Relaxed structures from a DFT study of Ge on In's site at the P core of the 30° Shockley partial in InP (F-43m)

They can include metastable forms and reference structures, such as a clean host or a free molecule. Learned potentials proposed many of the starting structures, and made any amorphous part.

The defect in the dipole's cell (GeIn287P288, charge -1), relaxed in r2SCAN:
576
Lattice="22.3452 -20.4671 0.9988 21.172 20.4671 -0.9253 0 0 16.707" pbc="T T T"
P 13.007 9.768 -0.414
In 15.432 10.619 -0.279
In 29.911 10.654 -0.326
P 17.892 6.376 -0.238
P 25.147 6.372 -0.194
In 20.309 7.219 -0.197
In 27.553 7.221 -0.249
P 20.285 9.776 -0.205
P 27.518 9.777 -0.244
In 22.699 10.626 -0.196
P 15.467 13.183 -0.248
In 17.89 14.037 -0.165
In 25.109 14.039 -0.179
In 25.221 3.817 -0.138
P 22.702 13.183 -0.149
P 17.964 16.596 -0.067
P 25.135 16.592 -0.084
In 20.389 17.467 -0.039
In 13.483 -2.952 0.233
In 28 -2.985 0.227
P 32.978 -3.747 0.367
In 11.171 -6.527 0.506
In 32.952 -6.329 0.48
P 11.193 -4.019 0.543
P 8.738 -7.275 0.646
In 6.354 -2.986 0.781
In 35.418 -2.931 0.854
P 6.38 -0.432 0.968
In 4.054 0.465 1.036
P 42.958 -0.441 1.119
In 40.566 0.424 1.18
P 35.621 -0.398 1.289
P 4.406 3.003 1.262
In 6.869 3.816 1.317
P 6.927 6.377 1.424
In 35.927 3.889 1.527
P 35.97 6.441 1.567
In 9.378 7.165 1.588
P 11.878 2.907 1.713
P 33.523 3.128 1.695
P 14.241 6.369 1.75
In 31.149 7.291 1.712
P 31.133 9.836 1.744
In 11.798 10.657 1.654
In 14.287 3.807 1.823
P 28.766 6.385 1.833
In 16.664 7.216 1.84
P 16.653 9.776 1.82
P 9.871 -0.67 1.9
P 19.175 2.969 1.936
In 28.829 3.825 1.89
P 21.521 6.367 1.898
In 23.933 7.215 1.894
P 23.901 9.771 1.89
In 19.073 10.626 1.882
In 26.309 10.618 1.851
P 19.091 13.185 1.926
P 26.297 13.171 1.896
In 21.506 14.042 1.948
P 31.269 -0.457 1.977
In 12.183 0.377 2.047
P 26.431 2.966 1.953
In 21.589 3.811 1.958
P 21.563 16.6 2.048
In 23.975 17.469 2.026
P 16.863 -0.426 2.079
P 24.178 -0.446 2.094
In 19.281 0.415 2.078
In 26.578 0.411 2.064
P 21.929 -3.839 2.245
P 19.528 -17.482 2.308
In 21.937 -16.62 2.261
P 22.008 -14.062 2.342
In 24.426 -13.214 2.346
P 19.584 -7.236 2.348
In 21.996 -6.393 2.33
P 29.237 -3.847 2.349
In 17.072 -2.971 2.266
In 24.342 -2.997 2.257
In 33.51 0.661 2.337
In 17.201 -13.187 2.405
P 24.448 -10.654 2.371
P 17.201 -10.632 2.429
In 19.611 -9.791 2.375
In 26.871 -9.814 2.414
P 26.86 -7.254 2.378
In 14.736 -6.367 2.429
P 14.67 -3.806 2.351
In 31.655 -2.956 2.391
P 31.735 -10.715 2.549
In 29.284 -6.405 2.453
In 12.376 -9.808 2.577
P 12.353 -7.261 2.623
P 34.165 -7.23 2.596
In 9.949 -3.13 2.583
In 7.524 -6.447 2.745
In 36.599 -6.406 2.828
P 7.538 -3.906 2.822
P 36.659 -3.845 2.924
In 39.106 -3.011 3.028
In 7.777 0.411 2.959
P 2.954 -0.439 3.141
In 0.573 0.435 3.186
P 39.369 -0.461 3.251
In 36.98 0.374 3.359
P 8.111 2.932 3.413
P 37.098 2.96 3.58
In 10.578 3.707 3.739
P 10.584 6.295 3.72
In 34.776 7.274 3.674
In 32.382 3.988 3.811
P 32.347 6.516 3.804
In 13 7.2 3.821
P 13.007 9.777 3.766
In 29.927 10.654 3.848
P 15.523 2.962 3.948
P 17.887 6.369 3.942
In 27.557 7.232 3.923
P 27.525 9.787 3.93
In 15.431 10.629 3.898
P 15.456 13.194 3.93
P 30.039 2.965 3.965
In 17.946 3.811 4.011
In 25.217 3.816 4.033
P 25.152 6.373 3.979
In 20.306 7.216 3.982
P 20.286 9.774 3.971
In 22.7 10.628 3.982
P 22.711 13.187 4.027
In 17.881 14.038 4.017
In 25.121 14.046 3.999
In 30.127 0.385 4.104
P 22.814 2.965 4.052
P 17.942 16.596 4.124
P 25.177 16.606 4.091
In 20.363 17.463 4.145
P 27.739 -0.458 4.187
P 20.554 -0.438 4.152
In 15.651 0.411 4.18
In 22.954 0.412 4.16
P 23.127 -17.474 4.35
P 18.305 -3.836 4.345
In 20.708 -2.988 4.32
P 13.22 -0.439 4.296
In 18.316 -16.626 4.406
In 25.551 -16.613 4.354
P 25.632 -14.055 4.441
In 20.798 -13.209 4.436
P 23.211 -7.246 4.426
In 18.371 -6.389 4.435
P 25.567 -3.852 4.365
In 27.987 -3.002 4.411
P 18.389 -14.062 4.481
In 28.062 -13.217 4.503
P 28.096 -10.653 4.515
P 20.814 -10.649 4.462
In 15.998 -9.784 4.524
In 23.23 -9.804 4.455
P 15.965 -7.231 4.5
In 25.631 -6.408 4.454
P 32.992 -3.736 4.541
In 13.475 -2.982 4.458
P 13.602 -10.65 4.634
In 30.528 -9.815 4.617
P 30.538 -7.237 4.56
In 11.123 -6.379 4.705
In 32.956 -6.321 4.654
P 8.734 -7.264 4.821
P 11.077 -3.804 4.757
In 6.421 -3.013 4.949
In 35.458 -2.973 5.024
P 6.666 -0.452 5.105
In 33.595 0.654 5.135
In 4.249 0.429 5.191
P 42.874 -0.444 5.319
In 40.487 0.428 5.388
P 4.434 2.986 5.433
P 35.84 -0.473 5.492
In 6.877 3.82 5.489
P 6.931 6.382 5.596
In 35.953 3.899 5.686
P 35.977 6.449 5.752
In 9.369 7.196 5.78
In 11.798 10.667 5.833
P 11.838 2.881 5.914
P 33.566 3.105 5.869
P 14.231 6.353 5.933
In 31.142 7.297 5.912
P 31.131 9.839 5.929
In 14.273 3.785 6.013
In 28.818 3.829 6.031
P 28.76 6.388 6.006
In 16.657 7.21 6.018
P 16.65 9.772 5.994
In 26.314 10.62 6.028
P 19.195 2.973 6.108
P 26.422 2.966 6.125
In 21.605 3.818 6.133
P 21.531 6.373 6.074
In 23.942 7.218 6.068
P 23.905 9.774 6.066
In 19.072 10.622 6.057
P 19.094 13.181 6.099
P 26.301 13.173 6.078
In 21.509 14.041 6.121
P 16.976 -0.441 6.223
P 31.471 -0.386 6.181
In 19.366 0.421 6.232
P 21.57 16.6 6.214
In 23.98 17.474 6.19
P 24.15 -0.45 6.269
In 26.54 0.411 6.256
In 21.921 -16.615 6.442
P 21.923 -3.84 6.422
In 17.103 -2.99 6.431
In 24.336 -2.999 6.435
P 19.51 -17.479 6.486
P 22.002 -14.057 6.521
In 24.419 -13.202 6.527
P 24.449 -10.643 6.548
P 19.58 -7.236 6.528
In 21.992 -6.395 6.508
P 14.714 -3.859 6.517
P 29.263 -3.825 6.522
In 12.106 0.387 6.507
In 17.206 -13.18 6.581
P 17.199 -10.625 6.612
In 19.611 -9.79 6.554
In 26.875 -9.803 6.595
P 26.87 -7.242 6.555
In 14.762 -6.41 6.603
In 29.297 -6.39 6.629
In 31.684 -2.912 6.567
P 31.733 -10.694 6.731
In 12.38 -9.829 6.723
P 12.369 -7.285 6.731
P 34.163 -7.224 6.773
In 7.532 -6.453 6.931
In 36.596 -6.406 7.018
P 7.53 -3.909 7.036
In 9.931 -3.106 6.964
P 36.646 -3.848 7.132
In 39.085 -2.995 7.218
P 2.984 -0.431 7.245
In 0.596 0.436 7.311
In 7.676 0.441 7.296
P 39.307 -0.442 7.478
In 36.916 0.454 7.615
P 8.093 2.963 7.6
P 9.94 -0.626 7.76
P 37.098 3.01 7.771
In 10.573 3.731 7.946
P 10.58 6.313 7.901
In 34.763 7.287 7.856
P 13.009 9.785 7.942
In 32.367 3.906 7.96
P 32.355 6.46 7.973
In 13 7.21 8.001
In 29.915 10.648 8.03
P 15.565 2.974 8.118
P 30.001 3 8.131
P 17.901 6.386 8.117
In 27.556 7.221 8.104
P 20.29 9.782 8.149
P 27.52 9.777 8.109
In 15.436 10.627 8.076
P 15.468 13.19 8.106
In 30.178 0.451 8.209
P 22.823 2.968 8.232
In 17.977 3.832 8.181
In 25.227 3.819 8.213
P 25.15 6.375 8.159
In 20.319 7.226 8.158
In 22.703 10.629 8.159
P 22.704 13.185 8.205
In 17.892 14.04 8.19
In 25.112 14.037 8.177
P 20.567 -0.435 8.344
P 27.784 -0.439 8.333
In 15.87 0.437 8.33
In 22.962 0.413 8.35
P 17.964 16.598 8.288
P 25.136 16.591 8.268
In 20.387 17.468 8.319
P 13.534 -0.486 8.431
P 23.134 -17.473 8.518
In 25.559 -16.615 8.52
P 18.304 -3.837 8.533
P 25.577 -3.84 8.538
In 20.708 -2.987 8.502
In 18.328 -16.614 8.592
P 25.633 -14.057 8.611
In 20.801 -13.203 8.617
P 20.819 -10.644 8.64
In 23.233 -9.797 8.635
P 23.216 -7.24 8.602
In 18.367 -6.391 8.617
In 25.635 -6.397 8.63
In 13.559 -3.036 8.634
In 27.998 -2.985 8.579
P 18.392 -14.053 8.66
In 28.065 -13.225 8.681
P 28.095 -10.659 8.694
In 15.986 -9.786 8.711
P 15.957 -7.231 8.703
P 30.533 -7.238 8.742
P 32.977 -3.746 8.721
P 13.577 -10.625 8.823
In 30.525 -9.815 8.804
In 32.952 -6.327 8.835
In 11.184 -6.557 8.866
P 11.235 -4.044 8.895
P 8.744 -7.28 9
In 6.357 -3.007 9.133
In 35.417 -2.93 9.208
P 6.404 -0.447 9.299
In 4.069 0.466 9.39
P 42.953 -0.441 9.485
In 40.562 0.426 9.54
P 35.619 -0.397 9.643
P 4.414 3.003 9.617
In 6.874 3.823 9.686
P 6.928 6.382 9.785
In 35.927 3.889 9.883
P 35.971 6.441 9.926
P 10.01 -0.621 10.007
P 33.522 3.128 10.05
In 9.374 7.18 9.978
In 11.798 10.663 10.015
P 11.912 2.915 10.062
P 14.253 6.382 10.104
In 31.151 7.297 10.068
P 31.136 9.843 10.104
In 14.319 3.823 10.181
In 28.831 3.829 10.244
P 28.768 6.39 10.188
In 16.675 7.228 10.196
In 23.947 7.228 10.248
P 16.659 9.787 10.174
P 23.913 9.785 10.244
In 19.079 10.633 10.236
In 26.322 10.635 10.206
P 26.317 13.19 10.25
P 31.264 -0.456 10.331
P 19.204 2.981 10.288
P 26.434 2.969 10.307
In 21.611 3.827 10.31
P 21.536 6.383 10.253
P 19.097 13.192 10.28
In 21.512 14.046 10.303
P 17.021 -0.433 10.443
P 24.182 -0.441 10.448
In 19.399 0.431 10.437
In 26.581 0.414 10.417
P 21.571 16.603 10.401
In 23.984 17.471 10.383
In 12.311 0.402 10.468
In 21.934 -16.618 10.619
P 21.932 -3.836 10.6
In 17.111 -2.982 10.625
In 24.345 -2.993 10.611
P 19.526 -17.48 10.663
P 22.006 -14.059 10.697
In 24.423 -13.211 10.704
P 24.446 -10.651 10.726
In 19.612 -9.791 10.73
P 19.586 -7.236 10.704
P 26.858 -7.25 10.732
In 21.997 -6.391 10.684
P 29.234 -3.844 10.703
In 31.653 -2.954 10.745
In 33.507 0.661 10.691
In 17.201 -13.187 10.76
P 17.203 -10.633 10.787
In 26.869 -9.81 10.772
In 14.753 -6.382 10.805
In 29.282 -6.403 10.809
P 14.714 -3.828 10.758
P 31.734 -10.704 10.914
In 12.377 -9.796 10.942
In 9.986 -3.075 10.886
P 12.358 -7.245 10.998
P 34.165 -7.226 10.951
In 7.547 -6.421 11.099
In 36.599 -6.404 11.183
P 7.578 -3.873 11.169
In 7.853 0.421 11.223
P 36.659 -3.843 11.279
In 39.105 -3.01 11.383
P 2.979 -0.438 11.497
In 0.591 0.435 11.541
P 39.366 -0.461 11.608
In 36.977 0.373 11.715
P 8.158 2.926 11.753
P 37.097 2.959 11.935
In 34.776 7.28 12.031
In 10.643 3.665 12.136
P 10.6 6.267 12.083
P 13.01 9.774 12.12
In 32.382 3.99 12.166
P 32.348 6.519 12.159
In 13.006 7.196 12.182
In 29.936 10.685 12.203
P 15.565 2.985 12.294
P 30.039 2.968 12.32
P 17.903 6.388 12.295
P 25.161 6.384 12.334
In 20.32 7.231 12.336
In 27.565 7.247 12.278
P 20.296 9.788 12.325
P 27.537 9.804 12.286
In 15.432 10.629 12.254
In 22.71 10.639 12.336
P 15.458 13.195 12.284
P 22.824 2.973 12.409
In 17.975 3.834 12.36
In 25.225 3.826 12.388
P 22.724 13.198 12.38
In 17.883 14.039 12.371
In 25.135 14.058 12.354
P 25.2 16.618 12.441
P 27.735 -0.454 12.544
P 20.59 -0.432 12.54
In 15.779 0.437 12.486
In 22.982 0.42 12.529
In 30.124 0.387 12.459
P 17.946 16.597 12.477
In 20.368 17.463 12.498
P 23.132 -17.473 12.703
In 25.556 -16.616 12.712
P 18.323 -3.836 12.714
P 25.566 -3.848 12.721
In 20.722 -2.984 12.682
P 13.38 -0.342 12.662
In 18.316 -16.626 12.761
P 18.389 -14.062 12.836
P 25.632 -14.057 12.795
In 20.797 -13.208 12.791
P 20.814 -10.647 12.818
In 23.229 -9.8 12.811
P 23.21 -7.243 12.782
In 18.379 -6.388 12.795
In 25.63 -6.404 12.81
In 27.986 -2.998 12.766
In 13.487 -2.895 12.815
In 28.062 -13.218 12.865
P 28.095 -10.654 12.871
In 16.002 -9.785 12.886
P 15.975 -7.235 12.875
P 30.537 -7.234 12.916
P 32.991 -3.735 12.895
P 13.603 -10.644 12.993
In 30.526 -9.81 12.981
In 32.955 -6.32 13.01
In 11.125 -6.286 13.06
P 11.069 -3.692 13.114
P 8.751 -7.228 13.179
In 6.447 -2.989 13.302
In 35.457 -2.973 13.379
P 6.76 -0.436 13.422
In 4.316 0.423 13.53
In 33.593 0.654 13.489
P 42.881 -0.444 13.667
In 40.493 0.428 13.74
P 35.837 -0.474 13.846
P 4.45 2.981 13.781
In 6.898 3.796 13.839
P 6.942 6.365 13.943
In 35.953 3.899 14.04
P 35.979 6.448 14.105
In 9.381 7.176 14.138
P 33.566 3.105 14.223
In 11.798 10.661 14.188
P 11.898 2.701 14.264
P 14.231 6.324 14.282
In 31.143 7.307 14.264
P 16.65 9.767 14.347
P 31.132 9.85 14.281
In 14.266 3.74 14.363
In 28.819 3.834 14.386
P 21.535 6.379 14.429
P 28.762 6.394 14.36
In 16.649 7.201 14.37
In 23.945 7.225 14.422
P 23.912 9.782 14.42
In 19.07 10.621 14.411
In 26.32 10.635 14.382
P 26.315 13.189 14.433
P 31.47 -0.386 14.534
P 19.198 2.979 14.466
P 26.423 2.97 14.482
In 21.607 3.822 14.489
P 19.096 13.181 14.452
In 21.512 14.043 14.473
In 23.992 17.478 14.54
P 16.98 -0.43 14.593
P 24.152 -0.446 14.644
Ge 11.826 0.203 14.571
In 19.366 0.427 14.606
In 26.542 0.414 14.619
P 21.578 16.602 14.565
P 19.512 -17.48 14.839
In 21.924 -16.617 14.795
P 21.927 -3.838 14.787
In 17.096 -2.978 14.785
In 24.339 -2.996 14.794
P 22.002 -14.058 14.874
In 17.208 -13.182 14.937
In 24.419 -13.202 14.88
P 24.449 -10.644 14.901
In 19.612 -9.788 14.912
In 26.874 -9.803 14.95
P 19.583 -7.234 14.89
P 26.869 -7.241 14.909
In 21.994 -6.392 14.866
P 14.7 -3.83 14.871
P 29.262 -3.822 14.877
In 31.683 -2.911 14.921
P 17.204 -10.628 14.971
In 14.755 -6.381 14.958
In 29.295 -6.387 14.984
P 31.736 -10.708 15.084
In 12.375 -9.799 15.071
P 12.359 -7.251 15.075
P 34.163 -7.228 15.127
In 7.543 -6.412 15.288
In 36.596 -6.408 15.372
P 7.551 -3.868 15.394
In 9.924 -2.932 15.353
P 36.647 -3.85 15.485
In 39.086 -2.996 15.571
P 3.008 -0.427 15.576
In 0.614 0.434 15.652
In 7.734 0.39 15.686
P 39.308 -0.443 15.828
P 8.09 2.939 15.949
In 36.918 0.453 15.967
P 37.099 3.009 16.123
In 10.591 3.634 16.248
P 10.59 6.248 16.236
In 34.763 7.29 16.204
In 32.367 3.907 16.313
P 32.355 6.461 16.324
In 12.993 7.187 16.342
P 9.986 -0.534 16.363
P 15.546 2.963 16.477
P 30.002 3 16.484
In 17.956 3.819 16.535
P 13.285 -0.4 16.554
In 15.693 0.409 16.623
In 30.18 0.452 16.564
P 22.815 2.966 16.59
P 20.537 -0.434 16.726
P 27.788 -0.439 16.691
In 22.939 0.412 16.719
P 23.139 -17.476 16.867
In 18.33 -16.617 16.945
In 25.566 -16.619 16.867
P 18.291 -3.828 16.892
P 25.58 -3.842 16.895
In 20.697 -2.986 16.86
P 18.394 -14.056 17.015
P 25.636 -14.06 16.959
In 20.802 -13.205 16.97
In 28.07 -13.233 17.024
P 28.097 -10.665 17.042
P 20.821 -10.646 16.994
In 23.235 -9.799 16.988
P 15.952 -7.224 17.05
P 23.218 -7.242 16.958
In 18.361 -6.382 16.973
In 25.637 -6.399 16.984
In 15.984 -9.78 17.062
P 30.534 -7.241 17.092
P 13.576 -10.62 17.164
In 30.526 -9.818 17.152
